Computed values

[r²SCAN+rVV10] LiCu2TaS4 [P-42m], (100) surface, against: water: semilocal ionisation energy = 4.90 eV, semilocal electron affinity = 2.87 eV
[r²SCAN+rVV10] Sr₈Rb₂Te₉(0001) slab [#166]: semilocal ionisation energy = 1.16 eV, semilocal electron affinity = -0.73 eV
[r²SCAN+rVV10] SnCsP₃(0001) slab [#166]: semilocal ionisation energy = 2.04 eV, semilocal electron affinity = 0.57 eV
[r²SCAN+rVV10] In₄CuSbF₂₀(001) slab [#2], against: GaN: semilocal ionisation energy = 11.22 eV, semilocal electron affinity = 10.04 eV
[r²SCAN+rVV10] K5CuSb2 [R-3m], (10-11) surface: semilocal ionisation energy = 2.08 eV, semilocal electron affinity = 0.75 eV
[r2SCAN] Y4Sc2O9 [C2/m], (20-1) surface, atoms: as cut: semilocal ionisation energy = 6.90 eV, semilocal electron affinity = 2.67 eV
[r²SCAN+rVV10] LiNbO3-type magnesium metagermanate(112̄0) slab, against: InP: semilocal ionisation energy = 8.18 eV, semilocal electron affinity = 4.58 eV
[r²SCAN+rVV10] AlNaTeS(001) slab [#15], against: water: semilocal ionisation energy = 5.58 eV, semilocal electron affinity = 3.02 eV
[r²SCAN+rVV10] MoNbInO₇(100) slab [#11] (remark: about 2.1 eV less on a face of like energy): semilocal ionisation energy = 9.17 eV, semilocal electron affinity = 6.45 eV
[r²SCAN+rVV10] La₃LiGeS₇(101̄0) slab [#173], against: water (remark: about 1.0 eV less on a face of like energy): semilocal ionisation energy = 5.95 eV, semilocal electron affinity = 3.67 eV
[r²SCAN+rVV10] Sc₄C₃(100) slab [#220], atoms: as cut: semilocal ionisation energy = 3.86 eV, semilocal electron affinity = 3.32 eV
[r²SCAN+rVV10] BiTa₆O₃₀As₅(001) slab [#81], against: Si: semilocal ionisation energy = 9.87 eV, semilocal electron affinity = 7.91 eV
[r²SCAN+U+rVV10] TcNiAsO₇(0001) slab [#147]: semilocal ionisation energy = 8.99 eV, semilocal electron affinity = 5.75 eV
[r²SCAN+rVV10] Sn₂GeS₃(100) slab [#62], against: TiO2: semilocal ionisation energy = 4.46 eV, semilocal electron affinity = 3.66 eV
[r²SCAN+rVV10] AlAuF₈(001) slab [#2]: semilocal ionisation energy = 10.09 eV, semilocal electron affinity = 8.15 eV
[r²SCAN+rVV10] anhydrous sodium sulfate-V(111) slab (remark: about 2.1 eV more on a face of like energy): semilocal ionisation energy = 5.38 eV, semilocal electron affinity = -0.60 eV
[r²SCAN+rVV10] hexagonal lanthanum oxysulfide(011̄1) slab: semilocal ionisation energy = 5.33 eV, semilocal electron affinity = 1.99 eV
[r²SCAN+rVV10] Ba₄LaB₃O₉Te(010) slab [#20] (remark: about 0.4 eV less on a face of like energy; a learned potential puts a cut that couldn't be used 0.15 J/m² lower; the crystal distorts in a learned potential): semilocal ionisation energy = 5.07 eV, semilocal electron affinity = 1.82 eV
[r²SCAN+rVV10] Bi₅TlB₁₀O₂₄(100) slab [#4]: semilocal ionisation energy = 8.26 eV, semilocal electron affinity = 5.77 eV
[r²SCAN+rVV10] monoclinic strontium aluminate(100) slab (remark: from the mean of two faces 1.4 eV apart; about 0.6 eV more on a face of like energy): semilocal ionisation energy = 6.58 eV, semilocal electron affinity = 1.68 eV
[r2SCAN] TaHfScO₆(010) slab [#60], against: SiC (remark: from the mean of two faces 0.5 eV apart; about 0.9 eV more on a face of like energy): semilocal ionisation energy = 7.28 eV, semilocal electron affinity = 2.71 eV
[r²SCAN+rVV10] Ti₂Bi₂TlNaO₈(100) slab [#4], against: CdTe: semilocal ionisation energy = 4.45 eV, semilocal electron affinity = 2.11 eV
[r²SCAN+rVV10] TlYSe2 [R-3m], (10-14) surface: semilocal ionisation energy = 4.13 eV, semilocal electron affinity = 2.83 eV
[r²SCAN+rVV10] magnesium tetraboride(210) slab [#62] (remark: about 1.6 eV less on a face of like energy): semilocal ionisation energy = 3.82 eV, semilocal electron affinity = 3.39 eV